Simulation summary

According to rev-vdW-DF2, atomic H on mixed-terminated (Ni/Si) NiSi(111) precovered with 7.8 Ni/nm² (slab cell with a surface area of 1.16 nm²) has a closest H(ads)–Ni(surf) contact of 1.64 Å.